First-principles data

boron at the Σ11 [1-10](113) symmetrical tilt grain boundary in body-centered cubic tungsten, interstitial solute, areal density 1.0 nm⁻² | PBEsol + spin-orbit coupling + Landauer transport (remark: the same calculation in r2SCAN missed its lab check on pure metals' clean boundaries; may not be converged) | specific resistance added to the clean boundary's: -0.010 fΩ m² | specific resistance: 1.52 fΩ m² | mean electron reflection probability: 54.9 % | Landauer conductance per area: 0.3606 ×10¹⁵ S/m²
excess Ni atom in non-crystalline Ta2O5, averaged over the lowest-energy site in each cell | DD-PBE0 on r²SCAN geometries (remark: not checked against measurements; a learned potential made the glass) | transition level above valence band (+3/+2): 1.13 eV | transition level above valence band (+2/+1): 3.86 eV | transition level above valence band (+1/0): 4.54 eV
perovskite SrZrO3 with 2 substitutional Er_Zr and 1 V_O in 8 formula units, lowest-energy configuration found, zero stress, space group Pm, pseudocubic axes a ≤ b ≤ c, single-domain response at 0 K and constant strain | r²SCAN+rVV10 with PBEsol's Born charges and ε∞ (remark: this method missed its lab check; the cell is polar, so this may be a frozen ferroelectric's response) | lowest principal static permittivity: 26.2 | middle principal static permittivity: 29.1 | highest principal static permittivity: 35.5
A-La2O3, lanthanum-site hafnium complexed with oxygen-site fluorine, global-minimum configuration found for each charge state | HSE (remark: not checked against measurements) | transition level above valence band (+2/+1): 4.69 eV | pressure coefficient of the transition level's height above the valence band (+2/+1): 23 meV/GPa | pressure coefficient of the transition level's depth below the conduction band (+2/+1): -18 meV/GPa
α-cristobalite SiO2 (101) with silanol number α_OH = 4.9 nm⁻² (single silanols), C atom (in a molecule with no bond to the surface; bonded to H, 2 C and Hf; one of 10 alike) of intact adsorbed HfCp2Me2, adsorbate coverage of 0.61 per nm² | r²SCAN ΔSCF on r²SCAN+rVV10 geometries (remark: its lab check passed, but had no case like this) | core-level C 1s binding energy (from the vacuum level of the adsorbate-free surface, calibrated to one measured line): 289.77 eV
3C-CSi (space group #216), silicon-site gold, S = 1/2 defect in 3C, Q = +2, ~C_3v | DD-PBE0 on HSE06 geometries | net spin on all the Au atoms: 0.18 electrons | net spin on all the C atoms: 0.74 electrons | net spin on all the Si atoms: 0.08 electrons
1,3-cyclohexadiene adsorbed on Ru(0001) precovered with 2.9 CH2CHCH2 per nm², 1.02 nm² cell, chd: 1,3-cyclohexadiene | rev-vdW-DF2 | shortest bond from adsorbate C to surface Ru: 2.15 Å | longest C-C bond length within the adsorbate: 1.53 Å
GeO2 in the amorphous state, one triplet O2 molecule | r²SCAN+rVV10 (remark: not checked against measurements; a learned potential made the glass; the search can miss sites where the gas takes an electron or reacts; in some cells the barrier is only a lower bound for its path) | barrier to permeation (highest point of the easiest path through the glass, relative to the free gas, median over 5 cells): 0.40 eV | barrier to permeation with zero-point energy (highest point of the easiest path through the glass, relative to the free gas, median over 5 cells): 0.45 eV | barrier to diffusion (highest point of the easiest path through the glass, relative to the lowest site, median over 5 cells): 0.70 eV | barrier to diffusion with zero-point energy (highest point of the easiest path through the glass, relative to the lowest site, median over 5 cells): 0.72 eV
a shorted capacitor of monoclinic (P21/c) HfO2 (001) between Rh(110) electrodes, 8 cation planes thick, clamped to the polar phase's lattice, twofold axis a along the polar phase's long axis, fcc Rh strained to fit the film, abrupt single-domain model | r²SCAN+rVV10 (remark: not checked against measurements) | lower principal strain of the electrode to fit the film (positive if tensile): -2.7 % | higher principal strain of the electrode to fit the film (positive if tensile): -1.0 %
reaction Ru(acac)2* → Ru(acac)* + acac* on Al-terminated RuAl(100) precovered with 7.4 Al per nm², 1.61 nm² cell, acac: acetylacetonate | harmonic transition-state theory on r²SCAN+rVV10//rev-vdW-DF2 (remark: the same calculation in rev-vdW-DF2 missed its lab check on clean surfaces' barriers; the surface itself rearranges) | log10 of the backward rate constant in s⁻¹ (300 °C, per site at unit coverages): 1.0
InGaZnO4 (space group R3m) with 6.25% Lu substitution on the Ga sublattice (7.7×10²⁰ cm⁻³), layered Ga/Zn ordering, periodically repeated neutral impurities, r2SCAN lattice of the pure host crystal, spin-orbit coupling not included | r²SCAN (remark: not checked against measurements) | number of free carriers per dopant in the host's bands: 0.00
one Nb atom on a substrate-free 1H-MoTe2 single layer with an isolated Te vacancy in the upper atomic plane of Te, as adsorbed, bottom-side approach | r²SCAN+rVV10 (remark: this method missed its lab check) | height above the sheet's mid-plane: -3.31 Å